r2SCAN meta-GGA gives CrFe3Al2 in Cmmm a log-log slope of magnetic moment versus volume of 1.74 and a B of 137 GPa.
r2SCAN meta-GGA predicts that orthorhombic Mn-Co compound Mn5Co3 in Cmmm has a log-log slope of magnetic moment versus volume of 0.59 and a B of 144 GPa.